Computed values

PBEsol run on ordered Mg0.5Hg0.5Te [Pmn2_1] finished: E_f = -0.42 eV per atom
PET-OMat-S (machine-learned potential) run on sodium barium phosphide NaBaP [P4/nmm] finished: E_f = -0.76 eV per atom
rVV10 run on VSTe [P3m1] finished: lowest q = 0 optical phonon frequency ν_opt (minus sign if imaginary) = 19.12 cm⁻¹
r2SCAN+rVV10 run on tin mercury selenide SnHgSe2 [P6_3mc] finished: E_f = -0.24 eV per atom